Calculated properties

Np2Cl8F in P-1, No. 2 was studied in r2SCAN+rVV10, where its C45 equals 3.7 GPa, its C46 equals -3.4 GPa and its C56 equals -2.9 GPa.
Within r2SCAN+rVV10, C12H7F4I2NO in P-1 is found to have an EFG Vzz (O) of 26.0 ×10²¹ V/m², a η of the EFG at O of 0.38, a magnitude of the O quadrupole coupling constant of 16.1 MHz, a highest O NQR frequency of 4.70 MHz, an EFG Vzz (N) of 3.93 ×10²¹ V/m² and a η of the EFG at N of 0.16.
Within DFT-r2SCAN, MnRh5S in P4/mmm is found to have a plasma energy of 4.57 eV, a vF,rms of 3.88 ×10⁵ m/s, an electrical resistivity times electron MFP of 10.3 ×10⁻¹⁶ Ω m², a lowest Drude plasma frequency of 4.50 eV, a maximum plasma frequency of 4.60 eV and a ρ0λ along the best axis of 10.2 ×10⁻¹⁶ Ω m².
Ti3Fe in Cmcm, No. 63 was studied in DFT-r2SCAN, where its largest sphere-integrated spin magnetic moment equals 1.37 μB.
Within DFT-r2SCAN, TaVO5 in P4/n, No. 85 is found to have a magnitude of the V quadrupole coupling constant of 3.50 MHz and a highest V NQR frequency of 0.750 MHz.
Within r2SCAN+rVV10, CrZr3Se8 in R-3m, No. 166 is found to have a C11 of 93.2 GPa, a C12 of 24.6 GPa, a C13 of 18.0 GPa, a C33 of 35.3 GPa, a C44 of 3.0 GPa and a C14 of 0.3 GPa.
η-carbide-type Zr4Pd2O was studied in DFT-r2SCAN, where its EFG Vzz (O) equals 0.61 ×10²¹ V/m², its η of the EFG at O equals 0.00, its magnitude of the O quadrupole coupling constant equals 0.379 MHz and its highest O NQR frequency equals 0.114 MHz.
Within DFT-r2SCAN, Pt2Cu2Au3 in P-1, No. 2 is found to have an ε2 at 3 eV excluding the intraband (Drude) term of 10 and an ε2 at 5 eV excluding the intraband (Drude) term of 5.5.
Within r2SCAN+U, NaCaMn3Si5O14(OH) in P-1, No. 2 is found to have a Mn 3d orbital occupancy per atom of 5.2, a DOS-weighted average of E − E_VBM over occupied Mn 3d states of -2.20 eV, a H 1s orbital occupancy per atom of 0.4, a DOS-weighted average of E − E_VBM over occupied H 1s states of -8.38 eV, a Si 3p orbital occupancy per atom of 0.9 and a DOS-weighted average of E − E_VBM over occupied Si 3p states of -6.01 eV.
Ag2CrO4 in Fddd, No. 70 was studied in DFT-r2SCAN, where its Ag 4d orbital occupancy per atom equals 9.8, its DOS-weighted average of E − E_VBM over occupied Ag 4d states equals -2.23 eV, its Cr 3d orbital occupancy per atom equals 3.9, its DOS-weighted average of E − E_VBM over occupied Cr 3d states equals -5.00 eV, its O 2p orbital occupancy per atom equals 4.8 and its DOS-weighted average of E − E_VBM over occupied O 2p states equals -3.92 eV.
Ca4Pd3Bi8 in P-4m2, No. 115 was studied in r2SCAN+rVV10, where its closest Pd–Bi contact distance equals 2.71 Å, its closest Ca–Pd contact distance equals 3.14 Å and its shortest Bi–Bi distance equals 3.27 Å.
Within DFT-r2SCAN, CaLaO(BO3) in Pnma, No. 62 is found to have a C44 of 23.8 GPa, a C55 of 55.7 GPa and a C66 of 33.4 GPa.
LaAl4 in I4/mmm, No. 139 was studied in DFT-r2SCAN, where its mean atoms-in-molecules (AIM) charge on La equals 1.33 e and its mean atoms-in-molecules (AIM) charge on Al equals -0.33 e.
Sc6Ge5 in Ibam, No. 72 was studied in DFT-r2SCAN, where its lightness in the CIE L*a*b* color space equals 76, its CIE a* equals 2, its colour coordinate b* equals 2 and its CIELAB chroma equals 3.
Mg2PtGa2 in C2/m, No. 12 was studied in DFT-r2SCAN, where its closest Pt–Ga contact distance equals 2.49 Å, its shortest Ga–Ga distance equals 2.51 Å, its closest Mg–Ga contact distance equals 2.73 Å and its closest Mg–Pt contact distance equals 2.77 Å.
Within r2SCAN+U, CeTiSbO6 in P312, No. 149 is found to have a size of the spin moment per cerium atom with spin-orbit interaction included of 0.95 μB and a total spin moment (SOC included) of 0.99 μB per formula unit.